Simulation summary

LDA predicts that C1 Mo3 N1 Ta1 [Cm, No. 8] (under biaxial strain of +0.75% in the (001) plane) has a density of states N(E) averaged over approximately E_F ± 0.2 eV of 0.582 states/eV per atom.
LAK gives Ge4 Ni3 Pd1 [Pm, No. 6] a density of states N(E) averaged over approximately E_F ± 0.2 eV of 0.286 states/eV per atom.